{"formula": "anti-rutile Ti₂N", "case": "dilute La-on-Ti substitution", "xc": "DFT (r2SCAN)", "remark": "with a chemical potential of -0.37 eV for the replaced atom", "heat of solution with respect to the pure elemental solute [eV]": 3.93}
{"formula": "NdBa₂SbO₆", "sg": "R-3", "case": "Zr-on-Nd substitution, in the growth that favours it most", "xc": "r2SCAN with HSE06 band edges", "remark": "further charges may be stable", "formation energy with the Fermi level at midgap [eV]": 0.00}
{"formula": "MnP-type PtSi", "case": "Ge in dilute solid solution", "xc": "DFT (r2SCAN)", "remark": "it replaces Si", "dissolution energy at saturation [eV]": 0.09, "ΔV [Å³ per solute atom]": 2.2}
{"formula": "α-GeTe", "sg": "R3m", "case": "(11-20) surface, ending in GeTe over GeTe, from the bulk band edges", "xc": "r2SCAN+rVV10", "IP [eV]": 4.6}
{"formula": "Cd₂Si₂AsP₃", "sg": "C2", "case": "Nb-on-Si substitution", "xc": "hybrid DFT (HSE06)", "(+1/0) donor level above the valence band [eV]": 0.66, "(+1/0) donor level below the conduction band [eV]": 1.25, "(0/−1) acceptor level above the valence band [eV]": 1.53, "(0/−1) acceptor level below the conduction band [eV]": 0.38}
{"formula": "La₆SiSe₃S₂", "sg": "C2/m", "case": "(100) surface plane, top layer La₂SeS, then La₂SiSe", "xc": "r2SCAN+rVV10", "workfunction [eV]": 2.3}
{"formula": "C2/c clinoferrosilite (FeSiO₃)", "expt.": "FeSiO3 (ferrosilite (orthorhombic), Pbca): density = 3.9 g/cm³", "xc": "r2SCAN+U", "energy above the convex hull [meV/atom]": 3, "density ρ [g/cm^3]": 3.93}
{"formula": "BiOSe", "sg": "I4/mmm", "case": "(103) surface plane, top layer OSe, then 2 Bi", "xc": "DFT (r2SCAN)", "offset of occupied surface levels above the VB edge [eV]": 0.21, "direction-averaged surface stress (tensile positive) [N/m]": 0.3}
{"formula": "PtBaCl₆", "sg": "C2/c", "case": "K-on-Ba substitution", "xc": "r2SCAN+rVV10 with HSE06 band edges", "remark": "further charges may be stable", "(0/−1) acceptor level above the valence band [eV]": 0.97, "(0/−1) acceptor level below the conduction band [eV]": 2.13}
{"formula": "ZrHfO₄", "sg": "Cmmm", "xc": "DFT (r2SCAN)", "energy above the convex hull [meV/atom]": 52, "energy of cohesion [eV per atom]": 7.62, "density ρ [g/cm^3]": 7.26, "ΔHf (incl. SOC) [eV per atom]": -3.718}
{"formula": "SnTi₃O₈", "sg": "P2", "case": "(001) surface plane, top layer 2 O, then TiSn, from the bulk band edges", "xc": "hybrid DFT (HSE06)", "electron affinity [eV]": 4.3}
{"formula": "wurtzite-stannite HgCu₂GeS₄", "sg": "Pmn2₁", "case": "N-on-S substitution, site 2a at 0 0.71 0.65", "xc": "r2SCAN with HSE06 band edges", "(0/−1) acceptor level above the valence band [eV]": 0.06, "(0/−1) acceptor level below the conduction band [eV]": 1.13}
{"formula": "Gd2Ti4O11", "sg": "C2/c", "case": "(001) surface, ending in 2 O over GdTiO, from the bulk band edges", "xc": "DFT (r2SCAN)", "IP [eV]": 6.8}
{"formula": "InMnPd₂", "sg": "Fm-3m", "case": "neutral Pd vacancy, Pd-rich", "xc": "DFT (r2SCAN)", "E_f [eV]": 1.2}
{"formula": "half-Heusler AuMnSb", "case": "Si in dilute solid solution", "xc": "DFT (r2SCAN)", "remark": "it replaces Sb; with a chemical potential of 0.0 eV for the replaced atom", "heat of solution with respect to the pure elemental solute [eV]": 0.02}
{"formula": "ZnSeO₃", "sg": "Pnma", "case": "O vacancy, site 8d at 0.19 0.08 0.37", "xc": "r2SCAN with HSE06 band edges", "remark": "further charges may be stable", "zero-phonon line energy E_ZPL for capture of a hole by the defect with charge -2 [eV]": 2.86, "Franck-Condon shift dFC for capture of a hole by a center of charge -2 [eV]": 1.29, "mean phonon energy of the q → q + 1 hole-capture transition with q = -2 [meV]": 31, "lower-bound estimate of the Huang–Rhys parameter S for hole trapping in charge state -2": 41.8, "classical barrier ΔEb for non-radiative hole capture in the -2 charge state [eV]": 0.48, "vertical emission energy for radiative hole capture by the -2 state [eV]": 1.57}